{"formula": "missing oxygen atom with 2 added hydrogen atoms near the GaN(0001)/Al₂O₃ interface", "case": "interface 1, GaN (0001) (Ga face)/amorphous Al₂O₃, d = 0.8 Å into the Al₂O₃", "xc": "DFT (r2SCAN)", "remark": "one site in one model; the passivant doesn't stay bonded at the defect; a nearby site is lower; a lower state of another sort isn't counted; the same calculation in HSE06 missed its lab check", "ε(+4/+2) − E_VBM, GaN [eV]": 0.09}
{"formula": "O-for-N substitution at a threefold N bonded to three Ga, close to the interface between Si₃N₄ and the polar faces of GaN", "case": "1.1 Å into the GaN from its (0001̄) nitrogen-face interface with Si₃N₄ (interface 2)", "xc": "HISS", "remark": "one site in one model; a metastable level in HSE06; the carrier is trapped on other atoms nearby; the same calculation in HSE06 missed its lab check", "ε(+1/0) − E_VBM, GaN [eV]": 1.15}
{"formula": "interstitial H near the Al₂SiO₅/GaN(0001) interface", "case": "2.8 Å into amorphous Al₂SiO₅ from interface 2, N face (0001̄) of GaN against Al₂SiO₅, bonded to 1 O at charge +1 and to 1 Al at charge -1", "xc": "hybrid DFT (HSE06)", "remark": "one site in one model; one charge is only metastable; this method missed its lab check", "ε(+1/0) − E_VBM, GaN [eV]": 4.80, "E_CBM(GaN) − ε(+1/0) [eV]": -1.58, "thermodynamic charge-state transition energy (+1/0) measured from the valence band top of amorphous Al₂SiO₅ [eV]": 5.70, "trap depth below the conduction band of amorphous Al₂SiO₅, +1/0 transition [eV]": 0.01}
{"formula": "V_Ga close to the coherent Al₀.₂₅Ga₀.₇₅N/GaN(0001) heterointerface, Al₀.₂₅Ga₀.₇₅N strained to GaN", "case": "depth 4.2 Å in Al₀.₂₅Ga₀.₇₅N from interface 1, GaN Ga-face (0001) contacting Al₀.₂₅Ga₀.₇₅N, bonded to 4 N", "xc": "hybrid DFT (HSE06)", "remark": "one site in one model; a metastable level; the defect moves or rebonds away from this site; a broken-symmetry spin state; this method missed its lab check", "ε(+2/+1) − E_VBM, GaN [eV]": 0.67, "E_CBM(GaN) − ε(+2/+1) [eV]": 2.54, "ε(+2/+1) − E_VBM, Al₀.₂₅Ga₀.₇₅N [eV]": 0.85, "E_CBM(Al₀.₂₅Ga₀.₇₅N) − ε(+2/+1) [eV]": 2.87}